- bare TiN(100) surface, surface Ti atom (bonded to 5 N, and to As of the adsorbate; 0.1 Å below the adsorbate-free surface's top heavy atom) beside intact adsorbed AsH3, coverage 0.86 per nm²: r2SCAN ΔSCF on r2SCAN+rVV10 geometries (remark: its lab check passed, but had no case like this) Ti 2p3/2 BE shift from the substrate signal 0.03 eV, initial-state term of ΔE<sub>B</sub>(Ti 2p3/2) relative to the substrate line 0.09 eV, Ti 2p3/2 final-state shift vs. the substrate line -0.06 eV
- bare TiSi<sub>2</sub> (001) substrate (C54 phase), surface Ti atom (bonded to 8 Si, and to N of the adsorbate; level with the adsorbate-free surface's top heavy atom) beside intact adsorbed NH3, coverage 0.64 per nm²: RPBE ΔSCF on r2SCAN+rVV10 geometries (remark: its lab check passed, but had no case like this; the thin slab distorts; the surface is metastable, as it has a lower form) Ti 2p3/2 BE shift from the substrate signal 0.60 eV